Computed values

Compound & Space group & Functional & Result \\
\hline
Bi3 O2 Sr7 & #139 & r²SCAN & ħω_p (r²SCAN) 1.94 eV; r2SCAN square-wire resistivity ρ (w = 8 nm, T = 300 K) 120.5 μΩ cm; phonon-limited resistivity at 77 K from the Ziman formula (r2SCAN) 19.68 μΩ cm; electron mean free time in the Drude model at 300 K 13.63 fs; r2SCAN relative temperature coefficient of the electron-phonon resistivity, d(ln ρ)/dT, at 300 K 0.348 % per K; ρ_max/ρ_min over crystal directions in r2SCAN 2.61 \\
B1 NdSb & - & r²SCAN & ħω_p (r²SCAN) 2.17 eV; r2SCAN square-wire resistivity ρ (w = 8 nm, T = 300 K) 94.1 μΩ cm; phonon-limited resistivity at 77 K from the Ziman formula (r2SCAN) 4.78 μΩ cm; τ_Drude (300 K, r2SCAN) 38.0 fs; r2SCAN relative temperature coefficient of the electron-phonon resistivity, d(ln ρ)/dT, at 300 K 0.353 % per K; ρ_max/ρ_min over crystal directions in r2SCAN 1.00 \\
Ge1 N3 Ti4 & #194 & r²SCAN & ħω_p (r²SCAN) 4.34 eV; r2SCAN square-wire resistivity ρ (w = 8 nm, T = 300 K) 42.0 μΩ cm; phonon-limited electrical resistivity at 77 K from the Ziman formula 2.68 μΩ cm; τ_Drude (300 K, r2SCAN) 8.0 fs; r2SCAN relative temperature coefficient of the electron-phonon resistivity, d(ln ρ)/dT, at 300 K 0.437 % per K; ρ_max/ρ_min over crystal directions in r2SCAN 1.26 \\
Sc3 Se4 & #65 & r²SCAN & ħω_p (r²SCAN) 3.40 eV; r2SCAN square-wire resistivity ρ (w = 8 nm, T = 300 K) 47.9 μΩ cm; phonon-limited resistivity at 77 K from the Ziman formula (r2SCAN) 3.48 μΩ cm; τ_Drude (300 K, r2SCAN) 15.2 fs; r2SCAN relative temperature coefficient of the electron-phonon resistivity, d(ln ρ)/dT, at 300 K 0.374 % per K; resistivity anisotropy ρ_max/ρ_min 1.09 \\
Tb3Ni6Ga2 & Im-3m & r²SCAN & ħω_p (r²SCAN) 2.15 eV; r2SCAN square-wire resistivity ρ (w = 8 nm, T = 300 K) 160.8 μΩ cm; phonon-limited resistivity at 77 K from the Ziman formula (r2SCAN) 22.89 μΩ cm; electron mean free time in the Drude model at 300 K 8.11 fs; r2SCAN relative temperature coefficient of the electron-phonon resistivity, d(ln ρ)/dT, at 300 K 0.354 % per K; ρ_max/ρ_min over crystal directions in r2SCAN 1.00 \\
Tm2 Zn17 & #166 & r²SCAN & ħω_p (r²SCAN) 4.51 eV; r2SCAN square-wire resistivity ρ (w = 8 nm, T = 300 K) 37.3 μΩ cm; phonon-limited resistivity at 77 K from the Ziman formula (r2SCAN) 3.16 μΩ cm; τ_Drude (300 K, r2SCAN) 14.0 fs; r2SCAN relative temperature coefficient of the electron-phonon resistivity, d(ln ρ)/dT, at 300 K 0.352 % per K; ρ_max/ρ_min over crystal directions in r2SCAN 1.14 \\
Y3Cu4Si4 & Immm & r²SCAN & ħω_p (r²SCAN) 3.15 eV; r2SCAN square-wire resistivity ρ (w = 8 nm, T = 300 K) 31.5 μΩ cm; phonon-limited resistivity at 77 K from the Ziman formula (r2SCAN) 2.69 μΩ cm; τ_Drude (300 K, r2SCAN) 24.8 fs; r2SCAN relative temperature coefficient of the electron-phonon resistivity, d(ln ρ)/dT, at 300 K 0.379 % per K; resistivity anisotropy ρ_max/ρ_min 2.55 \\
B1 Si2 Ti6 & #189 & r²SCAN & ħω_p (r²SCAN) 2.99 eV; r2SCAN square-wire resistivity ρ (w = 8 nm, T = 300 K) 18.7 μΩ cm; phonon-limited resistivity at 77 K from the Ziman formula (r2SCAN) 2.30 μΩ cm; τ_Drude (300 K, r2SCAN) 19.6 fs; r2SCAN relative temperature coefficient of the electron-phonon resistivity, d(ln ρ)/dT, at 300 K 0.415 % per K; resistivity anisotropy ρ_max/ρ_min 4.97 \\
As4 Hf1 Y3 & #65 & the bands' velocities (r2SCAN, with PBEsol's spin-orbit correction) & ħω_p (r²SCAN) 3.98 eV \\
orthorhombic Ni2Ge & - & r²SCAN & ħω_p (r²SCAN) 4.17 eV; electron mean free time in the Drude model at 300 K 12.6 fs; temperature coefficient of resistivity (TCR) due to electron-phonon scattering at 300 K 0.358 % per K; resistivity anisotropy ρ_max/ρ_min 1.17; phonon-limited electrical resistivity at 300 K in the lowest-resistivity direction 21.22 μΩ cm \\
Er6 Li1 S8 & #225 & r²SCAN & ħω_p (r²SCAN) 4.36 eV; r2SCAN square-wire resistivity ρ (w = 8 nm, T = 300 K) 36.4 μΩ cm; phonon-limited electrical resistivity at 77 K from the Ziman formula 3.52 μΩ cm; τ_Drude (300 K, r2SCAN) 11.7 fs; r2SCAN relative temperature coefficient of the electron-phonon resistivity, d(ln ρ)/dT, at 300 K 0.366 % per K; ρ_max/ρ_min over crystal directions in r2SCAN 1.00 \\
Ge2 Mg1 Nd2 & #127 & r²SCAN & ħω_p (r²SCAN) 2.49 eV; r2SCAN square-wire resistivity ρ (w = 8 nm, T = 300 K) 62.0 μΩ cm; phonon-limited resistivity at 77 K from the Ziman formula (r2SCAN) 9.19 μΩ cm; τ_Drude (300 K, r2SCAN) 14.2 fs; r2SCAN relative temperature coefficient of the electron-phonon resistivity, d(ln ρ)/dT, at 300 K 0.357 % per K; resistivity anisotropy ρ_max/ρ_min 1.47 \\
Ga1 Ge1 Hf4 & #97 & r²SCAN & ħω_p (r²SCAN) 3.58 eV; r2SCAN square-wire resistivity ρ (w = 8 nm, T = 300 K) 27.8 μΩ cm; phonon-limited resistivity at 77 K from the Ziman formula (r2SCAN) 5.51 μΩ cm; τ_Drude (300 K, r2SCAN) 12.2 fs; r2SCAN relative temperature coefficient of the electron-phonon resistivity, d(ln ρ)/dT, at 300 K 0.354 % per K; ρ_max/ρ_min over crystal directions in r2SCAN 2.24 \\
Al1 Re4 Ti5 & #123 & the bands' velocities (r2SCAN, with PBEsol's spin-orbit correction) & ħω_p (r²SCAN) 4.35 eV \\
B1 Se4 Y5 & #87 & r²SCAN & ħω_p (r²SCAN) 3.84 eV; r2SCAN square-wire resistivity ρ (w = 8 nm, T = 300 K) 40.5 μΩ cm; phonon-limited resistivity at 77 K from the Ziman formula (r2SCAN) 4.60 μΩ cm; τ_Drude (300 K, r2SCAN) 11.1 fs; r2SCAN relative temperature coefficient of the electron-phonon resistivity, d(ln ρ)/dT, at 300 K 0.372 % per K; ρ_max/ρ_min over crystal directions in r2SCAN 1.26 \\
PtSn4 & Ccce & the bands' velocities (r2SCAN, with PBEsol's spin-orbit correction) & ħω_p (r²SCAN) 3.35 eV \\